Sn2Pb2SiGe5 (space group C2, monoclinic) by PBEsol -> average distance from Si to its 4 nearest neighbors 2.419 Å, average distance from Pb to its 4 nearest neighbors 2.723 Å